Simulation summary

Q: What does HSE give for tetragonal CaLaYAg intermetallic (P4mm) (remark: doubtful: it includes the strain energy of another functional's geometry)?
A: The E_f is -0.12 eV/atom.

Q: What does r²SCAN give for monoclinic Ta3MoN4 (tantalum molybdenum nitride) (P2/m)?
A: The length of lattice vector a is 4.985 Å, the lattice constant b is 2.906 Å and the length of lattice vector c is 5.826 Å.

Q: What does r2SCAN+D3(BJ)-ATM give for a Ru atom occupying an Ir lattice site (13-fold site) in tetragonal HfIr5Al4 intermetallic (P4/mmm) (site fraction 1/20)?
A: The mean density of states in a window of roughly ±0.4 eV centred on EF is 0.195 states/eV per atom.

Q: What does HSE give for a Re atom occupying a Pd lattice site (site 1 of 2) in TiAl3-type Pd3Ta (site fraction 1/27)?
A: The mean density of states in a window of roughly ±0.4 eV centred on EF is 0.325 states/eV per atom.

Task: estimate the TASK result for a neutral In-on-Ir antisite in Mg2IrInO6 (R3) (40-atom cell) (remark: not the ground state).
Answer: net spin magnetisation per cell 8 Bohr magnetons and largest atomic spin magnetic moment 1.494 Bohr magnetons

Q: What does LDA give for a neutral Zr vacancy (site 1 of 3) in Zr5Ru6Al (Immm) (24-atom cell)?
A: The mean density of states in a window of roughly ±0.4 eV centred on EF is 0.570 states/eV per atom.

Task: estimate the GGA-PBEsol result for the (10-10) face of hexagonal Sc3Pt2Ag3 intermetallic (P-62m) (18.8 Å thick).
Answer: surface energy 1.85 J m⁻²

Task: estimate the GGA-PBEsol result for monoclinic Pd8SbTe2 (1 0 0) (C2/m) (14.2 Å thick).
Answer: mean density of states in a window of roughly ±0.2 eV centred on EF 0.433 states/eV per atom